Simulation summary

brownmillerite Sr2In2O5 (-0.8% uniaxial strain parallel to [100]) was studied in HSE06@PBE, where its calculated smallest direct gap equals 2.317 eV. Ba2YNbO6 (space group Fm-3m, no. 225) (under +5.4% shear between [110] and [001]) was studied in PBE, where its lowest optical phonon at the zone centre (negative if imaginary) equals -83.94 cm⁻¹.